With HSE12s, we obtain for alpha-Sn ([001]–[110] shear strain: +4.5%) a near-Fermi-level density of states (DOS, window half-width ≈ 0.2 eV) of 0.020 states/eV per atom.